DFT results

With r²SCAN, we obtain for orthorhombic Au₃PdCu₂Ca₆ in Cmmm, orthorhombic a D_calc of 6.498 g cm⁻³, a mean nearest-neighbor separation of 3.075 Å, a unit-cell edge length a of 5.053 Å, a b of 15.15 Å, a c of 7.111 Å and an average distance from Pd to its 8 nearest neighbors of 3.069 Å.
Calculations on La3Si2CO9F3 in Amm2 with r²SCAN yield a D_calc of 4.803 g cm⁻³, a mean nearest-neighbor separation of 1.773 Å, a unit-cell edge length a of 5.514 Å, a b of 13.15 Å, a c of 6.541 Å and an average distance from C to its 3 nearest neighbors of 1.296 Å.
Calculations on monoclinic GaInLa₂O₆ in P2₁/c, monoclinic with HSE yield a D_calc of 7.175 g cm⁻³, a mean nearest-neighbor separation of 2.095 Å, a unit-cell edge length a of 5.608 Å, a b of 5.748 Å, a c of 9.756 Å and a β angle of the conventional unit cell of 124.7 deg.
With r²SCAN, we obtain for TaW3Mo4 in P2/m a D_calc of 14.49 g cm⁻³, a mean nearest-neighbor separation of 2.730 Å, a unit-cell edge length a of 2.754 Å, a b of 8.962 Å, a c of 5.262 Å and a β angle of the conventional unit cell of 99.95 deg.
With HSE, we obtain for Cd2GeTe4 in I-42m a D_calc of 5.365 g cm⁻³, a mean nearest-neighbor separation of 2.665 Å and an average distance from Cd to its 4 nearest neighbors of 2.847 Å.
Calculations on monoclinic La₃Ba₃As₂PSe₃ in Cm, monoclinic with HSE yield a D_calc of 5.297 g cm⁻³, a mean nearest-neighbor separation of 3.103 Å, a unit-cell edge length a of 7.753 Å, a b of 13.43 Å, a c of 7.938 Å and a β angle of the conventional unit cell of 109.0 deg.
Calculations on orthorhombic Hg₄CdSe₃STe in C222₁, orthorhombic with r²SCAN yield a D_calc of 7.309 g cm⁻³, a mean nearest-neighbor separation of 2.637 Å, a unit-cell edge length a of 6.222 Å, a b of 30.79 Å, a c of 6.222 Å and an average distance from Se to its 4 nearest neighbors of 2.680 Å.
With r²SCAN, we obtain for monoclinic Sc₅GeSe₃S₂ in Cm, monoclinic a D_calc of 4.263 g cm⁻³, a mean nearest-neighbor separation of 2.647 Å, a unit-cell edge length a of 12.05 Å, a b of 5.364 Å, a c of 7.603 Å and a β angle of the conventional unit cell of 108.5 deg.
With HSE, we obtain for LiAg3Pb4Te4F4 in I-42m a D_calc of 8.023 g cm⁻³, a mean nearest-neighbor separation of 2.707 Å, a unit-cell edge length a of 6.056 Å, a c of 19.71 Å, an average distance from Ag to its 8 nearest neighbors of 2.956 Å and an average distance from Li to its 8 nearest neighbors of 2.931 Å.
Calculations on rhombohedral W₂O₃ in R3̄c, rhombohedral with r²SCAN yield a D_calc of 12.94 g cm⁻³, a mean nearest-neighbor separation of 2.077 Å, a unit-cell edge length a of 4.616 Å, a c of 17.35 Å and an average distance from W to its 6 nearest neighbors of 2.109 Å.
With r²SCAN, we obtain for monoclinic Ni₄MnSi₄Ge₂ in C2, monoclinic a D_calc of 5.955 g cm⁻³, a mean nearest-neighbor separation of 2.283 Å, a unit-cell edge length a of 10.29 Å, a b of 6.016 Å, a c of 6.068 Å and a β angle of the conventional unit cell of 125.7 deg.
Calculations on monoclinic W₄Se₂STe₅ in Cm, monoclinic with r2SCAN+rVV10 yield a D_calc of 9.095 g cm⁻³, a mean nearest-neighbor separation of 2.582 Å, a unit-cell edge length a of 28.48 Å, a b of 3.436 Å, a c of 5.943 Å and a β angle of the conventional unit cell of 101.0 deg.
With r²SCAN, we obtain for monoclinic MgCaSr₁₀Ba₁₂ in C2/m, monoclinic a D_calc of 3.050 g cm⁻³, a mean nearest-neighbor separation of 4.085 Å, a unit-cell edge length a of 12.05 Å, a b of 20.70 Å, a c of 12.03 Å and a β angle of the conventional unit cell of 110.1 deg.
With r²SCAN, we obtain for monoclinic CoLaB₂ in Cc, monoclinic a D_calc of 6.041 g cm⁻³, a mean nearest-neighbor separation of 2.021 Å, a unit-cell edge length a of 5.760 Å, a b of 5.760 Å, a c of 7.433 Å and a β angle of the conventional unit cell of 101.9 deg.
With HSE, we obtain for monoclinic Mg₄Hg₃CdS₂Se₆ in Cm, monoclinic a D_calc of 5.197 g cm⁻³, a mean nearest-neighbor separation of 2.564 Å, a unit-cell edge length a of 28.50 Å, a b of 4.253 Å, a c of 7.365 Å and a β angle of the conventional unit cell of 105.0 deg.
With GGA-PBEsol, we obtain for orthorhombic Pb₃Cu₂MnSc₃ in Amm2, orthorhombic a D_calc of 8.740 g cm⁻³, a mean nearest-neighbor separation of 2.780 Å, a unit-cell edge length a of 4.387 Å, a b of 11.69 Å, a c of 6.952 Å and an average distance from Cu to its 12 nearest neighbors of 3.023 Å.